Task: estimate the r2SCAN result for the interface between TiCu and β-Ga2O3 (100).
Answer: interfacial energy σ -2.15 J/m^2

Task: estimate the r2SCAN+rVV10 result for Pnma PtSi (101) with a P4/mmm MnPd (110) overlayer.
Answer: work of separation 3.29 J/m^2, minimum interfacial distance 2.49 angstrom and work function of MnPd minus that of PtSi -0.96 eV

Task: estimate the r2SCAN+rVV10 result for the ZrTe2–BiOI monolayer interface.
Answer: unrelaxed work of separation W_sep 0.217 J/m^2, sheet-to-surface distance 3.682 angstrom, work function Φ of the contact 5.040 eV and vacuum level shift on adding the 2D layer -0.093 eV

Task: estimate the r2SCAN result for Ti3Pt5 on ZnO(0001).
Answer: interfacial energy σ -0.24 J/m^2

Task: estimate the r2SCAN result for SnZn on amorphous ZrO2 (remark: a learned potential made the glass).
Answer: vacuum work function of the separated metal slab 4.142 eV and unrelaxed work of separation 0.716 J/m^2

Q: What does r2SCAN+rVV10 give for monolayer InSe on Ag(100)?
A: The unrelaxed work of separation W_sep is 0.590 J/m^2, the sheet-to-surface distance is 2.624 angstrom, the work function Φ of the contact is 4.307 eV and the vacuum level shift on adding the 2D layer is -0.073 eV.

Q: What does r2SCAN+rVV10 give for Cd(0001) on O-ended PtCoO2(0001) (delafossite structure)?
A: The separation between the metal and substrate slabs is 2.30 angstrom.

Task: estimate the r2SCAN+rVV10 result for the Co (0001)–Al2SiO5 (101) interface (remark: this method failed a lab check: a work of adhesion's change between two substrates).
Answer: work of separation 0.98 J/m^2, work of adhesion (lesser of the work of separation and twice the metal surface energy) 0.98 J/m^2 and Young–Dupré contact angle 128 degrees

Task: estimate the r2SCAN result for the interface between NiGe and GaN (000-1).
Answer: interfacial energy σ 1.74 J/m^2

Q: What does r2SCAN+rVV10 give for Pm-3m RuAl (111) with a P63/mmc BN (0001) overlayer (remark: an idealized interface; this method failed its lab check)?
A: The relaxed-ion A/C of the interface is -5.4 m²/F and the interface contribution to EOT (relaxed ions) is -1.9 angstrom.

Q: What does r2SCAN give for the interface between Nb2AlC and InP (100)?
A: The interfacial energy σ is 0.16 J/m^2.

Task: estimate the r2SCAN+rVV10 result for I4/mmm Rb2HgO2 (001) with an I4/mmm MoSi2 (001) overlayer.
Answer: minimum interfacial distance 3.40 angstrom and dipole potential step across the interface 1.66 eV